First-principles data

According to RPBE on r2SCAN geometries, Sn dissolved in orthorhombic titanium monosilicide (TiSi) (Pnma) (rich limits set by the pure elements or spontaneous vacancies, ignoring other compounds) (remark: the same calculation in r2SCAN missed its lab check) has an equilibrium Ea for Si-vacancy-assisted diffusion from the ground-state site, Ti-rich of 3.83 eV and an activation energy for Si-vacancy-mediated diffusion at equilibrium under Si-rich conditions, referenced to the most stable site of 5.31 eV.